First-principles data

monoclinic Na6Sn2Zn in No. 12, -2.4% (010) biaxial strain, out-of-plane dimension fixed / r²SCAN / strain energy: 5.214 meV per atom / mean in-plane stress (negative in compression): -1.222 GPa
HfTiGe2 in Cmmm, +3% uniaxial strain along [010] / PBEsol / average DOS within approximately ±0.2 eV of the Fermi level: 0.515 states/eV per atom
CaMgCl4 in C2/m, C2/m order with 50% unlike pairs / SevenNet-0 (machine-learned potential) (remark: doubtful: it includes the strain energy of another functional's geometry) / energy relative to the P-3m1 ordering: -11.80 meV per atom
layered LiNiO2 in R-3m, +1.5% biaxial strain in the (0001) plane / PBEsol (remark: doubtful: the average over energy may be far from the value at the Fermi level itself, and can even change the other way) / average DOS within approximately ±0.2 eV of the Fermi level: 0.601 states/eV per atom